Computed values

CpH adsorbed on Al-terminated NiAl(100) by RPBE//rev-vdW-DF2 (remark: the same calculation in rev-vdW-DF2 missed its lab check on binding energies) → harmonic-oscillator adsorption free energy at 10 Pa, 200 °C -0.20 eV, harmonic-oscillator adsorption free energy at 10 Pa, 300 °C 0.09 eV, harmonic-oscillator adsorption free energy at 10 Pa, 400 °C 0.39 eV
baddeleyite-type hafnium(IV) oxide, interstitial tungsten, charge 0, atom: W with 6 O at 2.07 to 2.26 Å and 4 Hf at 2.60 to 2.83 Å, part of the defect by r2SCAN (remark: the ground state's spin is unsure) → W Bader charge q (ground state) 1.02 e
ZrO2:(Sr,Ta) in the polar Pca2₁ phase, on 6.25% and 12.5% of cation sites respectively, zero external stress, one special quasi-random Zr26Ta4Sr2O64 cell, domain-wall-free switching with interchange of the spacer and polar layers by r2SCAN+rVV10 (remark: this method missed its lab check; another path to the same state is lower; real films switch at far lower fields) → forward-switching intrinsic E_c, from the steepest gradient of the energy–polarization path 7.2 MV/cm, homogeneous-switching coercive field from the path's steepest slope, backward 8.5 MV/cm
(V_N + F) complex near the h-BN/monolayer-WSe2 interface, 1.9 Å into the h-BN from interface 1 by HSE06+D3(BJ) (remark: one site in one model; one charge is only metastable; includes a wider rearrangement of the stack; its depth differs with its charge; this method missed its lab check) → ε(+1/0) − E_VBM (monolayer WSe2) -0.44 eV
an extra Bi atom in amorphous La2O3, mean over cells' lowest sites by DD-PBE0 on r2SCAN geometries (remark: not checked against measurements; a learned potential made the glass; this method may prefer other sites; charge or spin leaves the guest in some cells; a charge between them is left out, as it didn't stay on the guest) → (5+/3+) transition level above the valence band 1.30 eV
the aqueous cleavage of the Ge-H bond of GeH(SiH3)2-H (a cluster model of SiGe) by water (helped by H3PO4), 3 further explicit waters, etchant at 1 mol/L, direct path with no adduct by ωB97M-V/SMD//B3LYP-D4 (remark: this method missed its lab check; the change with temperature is unreliable; ωB97M-V's barriers for Ge and SiGe are far above those from measured etch rates) → activation free energy at 80 °C (largest rise from the reactants or any earlier minimum) 159.9 kJ/mol, log10 of the per-bond transition state theory rate in s⁻¹ at 80 °C in 1 M etchant -10.8, activation free energy at 160 °C (largest rise from the reactants or any earlier minimum) 174.6 kJ/mol, log10 of the per-bond transition state theory rate in s⁻¹ at 160 °C in 1 M etchant -8.1
GeS2 with an amorphous structure, one CO2 molecule, static, min.-energy site, 1 cell, d(center–nearest atom) = 3.14 Å in pristine glass, min. contact d(O···S) = 3.13 Å by r2SCAN+rVV10 (remark: a learned potential made the glass) → q_Bader(molecule) -0.03 e, bond length (maximum over the molecule's bonds) 1.171 Å, maximum host-atom displacement 0.05 Å, strain energy E_strain of the host glass 0.01 eV
bare Al(100) following bromine adsorption, 6.3 × 10¹⁴ cm⁻² Br added, periodic surface cell, 1.27 nm² in area by r2SCAN+rVV10 (remark: a rebuilt layer, which a real surface needn't reach) → mean Bader charge before the modification, lifted surface Al bonded to 1 Br of the added atoms 0.00 e, Al–Al distance prior to modification, averaged over the intact back bonds of a lifted surface Al that ends up bound to 1 added Br 2.820 Å, mean interatomic distance r(Al–Al) in the intact back bonds once the surface is modified, for a lifted surface Al with 1 added Br attached 2.707 Å
tetragonal rutile tin(IV) oxide, chromium at the tin position, net magnetization 2 μB (q = 0), 3 μB (q = -1) by HISS (remark: this method missed its lab check) → (0/1−) acceptor level above the valence band 1.76 eV, (0/1−) acceptor level below the conduction band 2.29 eV
barium and tungsten co-doped ZrO2, antipolar orthorhombic phase (Pbca), at 6.25% and 6.25% of cation sites, respectively, zero external stress, random alloy modelled by one Zr28Ba2W2O64 SQS by r2SCAN+rVV10 → average Bader charge per Ba atom 1.55 e, average Bader charge per Zr atom 2.68 e, average Bader charge per W atom 3.13 e, average Bader charge per O atom -1.32 e
gaseous CrCp(OH), name: (cyclopentadienyl)(hydroxo)chromium by ωB97M-V//ωB97X-D3(BJ) → weight of Cr-centered 3d orbitals in the vertical-ionization hole orbital 54 %, weight of C-centered 2p orbitals in the vertical-ionization hole orbital 36 %, weight of O-centered 2p orbitals in the vertical-ionization hole orbital 6 %, root-mean-square radius of the orbital emptied on vertical ionisation 1.6 Å
CH3C(CH2)CH2* → CH3C(CH)CH2* + H* step on the (101) face of Al/Cu-terminated θ-CuAl2 by harmonic transition-state theory on r2SCAN+rVV10//rev-vdW-DF2 (remark: the same calculation in rev-vdW-DF2 missed its lab check on barriers) → lg(k_rev/s⁻¹) at 300 °C, site-normalised, unit coverages 5.0
hexagonal gallium mononitride, beryllium–calcium complex (Be_Ga–Ca_Ga), net magnetization 1 μB (q = -1), 0 μB (q = -2) by HSE06 (remark: the pair isn't bound at some charges; such values missed their lab check) → PL FWHM (0 K, electron capture, initial charge -1) 0.44 eV, luminescence band width at 0 K for capture of a hole by the defect with charge -2 0.39 eV
gas-phase reaction CrBr → Cr + Br by a collision-limit estimate on CCSD(T)//PBE0-D3(BJ) (remark: not checked against measurements; the program warned about an electronic state) → upper-bound log10 k(p→∞) at 200 °C, with k in s⁻¹ -21.4, upper-bound log10 k(p→∞) at 300 °C, with k in s⁻¹ -15.2, upper-bound log10 k(p→∞) at 400 °C, with k in s⁻¹ -10.8
bilayer of ZrSSe (S-Zr-Se from the bottom) midway between AbC AbC and AbC BcA stacking, site order: bottom to top, uppercase = anion by LDA (remark: not checked against measurements) → E − E(AbC AbC) 36.75 meV per unit cell, van der Waals gap (distance between facing atomic planes) 2.974 Å, Δφ (electrostatic potential in vacuum, above minus below) -149.7 mV
aqueous Sc(OH)F(H2O)-OSc(OH)2(H2O) + HF2⁻ reaction (Sc–O cleavage, Sc2O3 cluster model), 3 additional explicit water molecules, 1 M etchant, pathway in which the metal first binds the incoming group by ωB97M-V/SMD//B3LYP-D4 (remark: this method missed its lab check; includes the metal's uptake of water; the metal may hold too few waters; forms with a further bridge, which can be much lower, were left out) → electronic energy of the entrance-channel complex relative to the separated-reactant asymptote -172.6 kJ/mol, electronic energy of the second transition state (formation of the Sc–F bond) with respect to the isolated reactants -196.5 kJ/mol, relative electronic energy of TS3 (transfer of 2 H, separated reactants = 0) -188.0 kJ/mol
an O vacancy in a stack of monoclinic ZrO2(010) between TiN(001) electrodes, 2.0 Å from the electrode's outer plane at interface 1, at a site bonded to 1 Ti + 2 Zr, 9.2×10¹³ per cm² by r2SCAN (remark: one site in one model; not checked against measurements) → scavenging energy to move this site's O into the electrode (negative if favourable) (on an inner site of the electrode's N in its middle plane, which is pushed towards the interface or into it) 7.60 eV
gaseous BMe(NH2)2, name: diamino(methyl)borane by G0W0@ωB97X-D3(BJ)//ωB97X-D3(BJ) (remark: not checked against measurements) → binding energy of occupied level 9 counted down from the HOMO, degenerate levels counted once 22.3 eV, binding energy of occupied level 10 counted down from the HOMO, degenerate levels counted once 26.5 eV, binding energy of occupied level 11 counted down from the HOMO, degenerate levels counted once 27.3 eV
amorphous In-Ga oxide (In:Ga = 2:1), O atom (bonded to 3 In; 3.87 Å from the defect) at an O vacancy (charge +2; the missing O was bonded to 2 In and 1 Ga; nearest metals Ga at 2.6 Å, In at 2.6 Å, In at 2.8 Å, In at 3.2 Å and In at 3.4 Å) by r2SCAN (remark: not checked against measurements; a learned potential made the glass; includes a lasting rearrangement of the glass; without the cell's charged background, about 0.2 eV higher per unit of positive charge; with the core hole its sign may differ) → O 1s binding energy shift in the initial-state approximation, relative to the O mean in the pristine film -0.51 eV, initial-state oxygen 1s core-electron binding energy minus that of the same atom without the defect 0.19 eV
gaseous MoO2I, name: iododioxomolybdenum by G0W0@ωB97X-D3(BJ)//ωB97X-D3(BJ) (remark: not checked against measurements) → binding energy of occupied level 1 counted down from the HOMO, degenerate levels counted once 9.5 eV, binding energy of occupied level 2 counted down from the HOMO, degenerate levels counted once 10.6 eV, binding energy of occupied level 3 counted down from the HOMO, degenerate levels counted once 10.8 eV, binding energy of occupied level 4 counted down from the HOMO, degenerate levels counted once 11.7 eV, binding energy of occupied level 5 counted down from the HOMO, degenerate levels counted once 11.9 eV, binding energy of occupied level 6 counted down from the HOMO, degenerate levels counted once 13.2 eV
β-gallium sesquioxide, oxygen–oxygen complex (O_i–O_i), q = 0, 3-fold coordinated O site, C1 symmetry (nearly Cs) by r2SCAN → O-O bond length at the defect, 2nd shortest, in a 80-site cell sampled at a single k-point 1.473 Å, d_min(O–O) at the defect (cell of 80 lattice sites, single k-point) 1.472 Å, total magnetic moment (spin contribution) 0 Bohr magnetons
gas-phase reaction of RhH(CO)3 with Si2H6 giving the oxidative-addition product RhH(SiH3)2(CO)3 by CCSD(T)//ωB97X-D3(BJ) (remark: the same calculation in ωB97M-V missed its lab check on transition metals' reaction enthalpies) → heat of reaction ΔH at 298 K -105.6 kJ/mol
Si2N2O (space group Cmc21), Al on Si's site next to F on O's site, charge 0, C1 symmetry by PBEsol at r2SCAN's lattice → mean separation of the defect's aluminum atom from 3 neighbouring nitrogen atoms 1.796 Å, F-Si bond distance at the defect site 1.708 Å
InF3 (01-12), reaction In* + 3 F* + CF3COOH(g) → In vacancy + InF2(CF3COO)(g) + HF(g) at a top In atom (originally bonded to 6 F), periodic surface cell, 1.17 nm² in area by HSE06-D3(BJ)//r2SCAN+rVV10 (remark: r2SCAN+rVV10 missed its lab check on which materials etch) → overall reaction energy per atom removed 4.35 eV